Computed values

KS6Br (P-1) was studied in r2SCAN+rVV10, where its computed least direct gap equals 2.62 eV.
Within DFT-HSE06, TlPb2InCl8 (P2/m) is found to have a computed least direct gap of 3.41 eV, a computed band gap with spin-orbit coupling of 3.03 eV and a computed least direct gap with spin-orbit coupling of 3.24 eV.
Within r2SCAN+U, Fe2OF2 (C2/c) is found to have a computed least direct gap of 2.12 eV.
Zn2MnSiO6 (P21) was studied in r2SCAN+U, where its computed least direct gap equals 1.36 eV.
AlPO4 (P21) was studied in DFT-HSE06, where its computed least direct gap equals 7.44 eV and its computed band gap with spin-orbit coupling equals 7.44 eV. Experimentally, AlPO4 (phase not stated) has an optical gap of 8.1 eV.
C13H14FNO7S (P21) was studied in DFT-HSE06, where its computed least direct gap equals 4.43 eV and its computed band gap with spin-orbit coupling equals 4.36 eV.
Within DFT-HSE06, MnRh2O4 (Fd-3m) is found to have a computed least direct gap of 2.74 eV.
Within DFT-HSE06, VHSeS (R3m) is found to have a computed least direct gap of 2.41 eV and a computed band gap with spin-orbit coupling of 1.38 eV.
AlICl6 (P21) was studied in DFT-HSE06, where its computed least direct gap equals 3.46 eV, its computed band gap with spin-orbit coupling equals 3.30 eV and its computed least direct gap with spin-orbit coupling equals 3.35 eV.
Within DFT-HSE06, rubidium strontium chloride (Rb6SrCl8) (Fm-3m) is found to have a computed least direct gap of 6.45 eV and a computed band gap with spin-orbit coupling of 6.40 eV.
Tl2HBr3 (C2/c) was studied in r2SCAN+rVV10, where its computed least direct gap equals 2.95 eV and its computed band gap with spin-orbit coupling equals 2.68 eV.
NaTl(SO4)2 (C2/m) was studied in DFT-HSE06, where its computed least direct gap equals 3.77 eV, its computed band gap with spin-orbit coupling equals 3.73 eV and its computed least direct gap with spin-orbit coupling equals 3.78 eV.